Simulation summary

PBEsol predicts that the band of the N-H stretch of weakly hydrogen-bonded NH bonded to two Si (one mode per cell) at the reacting site after the step N-H* + SiMe3(NMe2) → N-SiMe3* + HNMe2 on Si(100)-(2×1) with 0.5 ML NH2 and 0.5 ML H (one of each on every dimer, NH2 all on one side of the row) (cell area 1.2 nm²) (remark: the product may have lower forms) has a band position (harmonic approximation) of 3185 cm^-1.
rev-vdW-DF2 predicts that the band of the bend of OH bonded to Si (mixed with the Si-O stretch of OH bonded to Si; motion of the slab's own bonds; the 2nd highest in wavenumber of 3 such; one mode per cell) at the reacting site before the step O-H* + SiMe3Cl → O-SiMe3* + HCl on OH-terminated amorphous SiO2 (4.1 OH nm⁻²) (cell area 1.5 nm²) (remark: such values missed their lab check in r2SCAN+rVV10; one small patch, and a learned potential made the glass) has a band position (harmonic approximation) of 945 cm^-1.